{"formula": "orthorhombic NiSi", "sg": "Pnma, orthorhombic", "case": "interstitial N (N_i)", "xc": "r2SCAN", "remark": "not checked against measurements", "relative formation energy of N (most stable site = 0) under extreme Ni-rich conditions, at which a native defect forms at no energy cost [eV]": 0.00, "relative formation energy of N (most stable site = 0) under extreme Si-rich conditions, at which a native defect forms at no energy cost [eV]": 1.81, "formation energy relative to the most stable N site, at the midpoint of the chemical potential range [eV]": 0.76}